* Ba2SrBi2 (P-3m1): GGA-PBEsol (remark: without LO-TO splitting) highest Γ-point phonon frequency 102 cm-1
* Zr3C2 (P-3m1), under biaxial strain of +1.5% in the (11-20) plane: rev-vdW-DF2 (remark: without LO-TO splitting) highest Γ-point phonon frequency 558 cm-1
* B2PAs (P-4m2), at 12 GPa: LDA (remark: without LO-TO splitting) highest Γ-point phonon frequency 823 cm-1
* Mg2SeTe (P4/mmm), +3.38% shear strain between [100] and [001]: r²SCAN (remark: without LO-TO splitting) highest Γ-point phonon frequency 242 cm-1
* Rb2CsTcO4 (I-4): MACE-MPA-0 (machine-learned potential) (remark: without LO-TO splitting) highest Γ-point phonon frequency 710 cm-1
* Cu3Au-type VIr3: rVV10 (remark: without LO-TO splitting) highest Γ-point phonon frequency 176 cm-1
* D019 Fe3Ga, uniaxial strain ε = -0.8% along [0001]: r²SCAN (remark: without LO-TO splitting) highest Γ-point phonon frequency 312 cm-1
* In3As2 (R-3m): GGA-PBEsol (remark: without LO-TO splitting) highest Γ-point phonon frequency 146 cm-1